the first transition state in the aqueous cleavage of the Si-O bond of Si(OSiH3)2(SiH3)-OSiH3 (a cluster model of silicon's native oxide) by acid hydrolysis with H3O⁺ (3 further explicit waters, etchant at 1 mol/L, associative path; at this point: Si-O forms and H transfer) was studied in ωB97M-V/SMD//B3LYP-D4, where its Si-O Wiberg bond order (bond to the leaving group) equals 0.44, its intrinsic atomic orbital charge on the central Si equals 1.46 e, its intrinsic atomic orbital charge on the leaving O equals -0.88 e and its Si-O Wiberg bond order (forming bond) equals 0.32.

Within ωB97M-V/SMD//B3LYP-D4, the second intermediate in the aqueous cleavage of the Si-O bond of SiF3-OAs(OH)2 (a cluster model of arsenic-doped oxide) by HF (3 further explicit waters, etchant at 1 mol/L, associative path; at this point: adduct) is found to have a Si-O Wiberg bond order (bond to the leaving group) of 0.53, an intrinsic atomic orbital charge on the central Si of 1.98 e and an intrinsic atomic orbital charge on the leaving O of -0.90 e.

Within ωB97M-V/SMD//B3LYP-D4, the fourth transition state in the aqueous cleavage of the Si-O bond of SiF3-OSi(OH)3 (a cluster model of SiO2) by HF2⁻ (3 further explicit waters, etchant at 1 mol/L, associative path; at this point: Si-O breaks) is found to have a Si-O Wiberg bond order (bond to the leaving group) of 0.03, an intrinsic atomic orbital charge on the central Si of 2.09 e and an intrinsic atomic orbital charge on the leaving O of -0.93 e.

Within ωB97M-V/SMD//B3LYP-D4, the second intermediate in the aqueous cleavage of the Si-O bond of Si(OSiH3)(OH)2-OSiH3 (a cluster model of SiO2) by water (helped by NH4⁺) (3 further explicit waters, etchant at 1 mol/L, associative path; at this point: adduct) is found to have a Si-O Wiberg bond order (bond to the leaving group) of 0.48, an intrinsic atomic orbital charge on the central Si of 1.85 e and an intrinsic atomic orbital charge on the leaving O of -0.98 e.